At the PBE0+SOC level, BaO$_3$ in Aea2 (at 2.5 GPa) shows a volume of 16.1 A^3/atom.

According to optPBE-vdW, IrRh$_3$ in I4/mmm has a volume of 14.3 A^3/atom.

According to SevenNet-0 (machine-learned potential), Mg$_2$Cd$_3$Se$_3$Te$_2$ in R3m (-1.2% uniaxial deformation along [0001]) has a volume of 31.1 A^3/atom.

According to vdW-DF3-opt2, Y$_3$ScPt$_4$ in P4/mmm has a volume of 20.0 A^3/atom.

According to DFT (r2SCAN), Hf3TiSe8 in P1 has a volume of 22.8 A^3/atom.

According to DFT-PBEsol, TaW$_2$B$_6$ in R$\bar{3}$m (-1% uniaxial deformation along [11$\bar{2}$0]) has a volume of 8.8 A^3/atom.

According to r2SCAN+SOC, Ta$_3$Nb$_3$As$_3$Sb$_2$P in C2 (at 4 GPa) has a volume of 18.0 A^3/atom.

According to DFT (LDA), NaScS$_2$ in P$\bar{3}$m1 has a volume of 19.2 A^3/atom.

At the r2SCAN+rVV10 level, YCrF6 in R-3 (-3% biaxial strain in the (0001) plane) shows a volume of 15.5 A^3/atom.

According to DFT (r2SCAN), Si7Ge in I-42m has a volume of 20.4 A^3/atom.

At the optPBE-vdW level, Lu$_3$ScIn$_4$ in I4/mmm shows a volume of 24.6 A^3/atom.

At the SG4 level, BaP in C2/m shows a volume of 29.1 A^3/atom.

At the DFT-PBEsol level, Pb$_4$CdSTe$_4$ in R$\bar{3}$m (+3% uniaxial deformation along [1$\bar{1}$00]) shows a volume of 30.7 A^3/atom.

According to mBEEF, Ta$_2$W$_3$Ge in R$\bar{3}$m has a volume of 16.2 A^3/atom.

According to hybrid DFT (HSE06), Ca2Sn3Al in P1 has a volume of 27.0 A^3/atom.

According to DFT (r2SCAN), AgCuZnTiSe$_4$ in I$\bar{4}$ has a volume of 23.4 A^3/atom.

According to hybrid DFT (HSE06), TiWSi in I4mm has a volume of 14.8 A^3/atom.

According to DFT (LDA), InGaAlN$_3$ in Cm has a volume of 11.9 A^3/atom.

At the hybrid DFT (HSE06) level, Ga$_2$AlBP$_4$ in R3m shows a volume of 18.2 A^3/atom.

At the DFT (r2SCAN) level, Sr$_2$SSe in R3m shows a volume of 29.4 A^3/atom.

According to CHGNet 0.3.0+D3(BJ) (machine-learned potential), W3MoS5Se3 in P3m1 has a volume of 18.3 A^3/atom.

At the DFT-PBEsol level, Pd$_2$PtSn in P4/mmm shows a volume of 15.8 A^3/atom.

At the hybrid DFT (HSE06) level, GeSb in Fm-3m shows a volume of 23.7 A^3/atom.

According to PET-MAD-S 1.6 (machine-learned potential), NbVN$_2$ in Pmm2 (3/3 SL) has a volume of 9.8 A^3/atom.